Calculated properties

| formula | space group | system | theory | result |
|---|---|---|---|---|
| ordered In<sub>0.5</sub>Al<sub>0.5</sub>P | No. 122 | hydrogen interstitial (H<sub>i</sub>), in the growth limit that most favours this defect | r2SCAN with HSE06 band edges | defect formation enthalpy with the Fermi energy at midgap 1.88 eV |
| Li2AgSb | F-43m | (331) surface, ending in half a plane of Li over Ag, from the bulk band edges | DFT (r2SCAN) | ionisation energy 3.4 eV |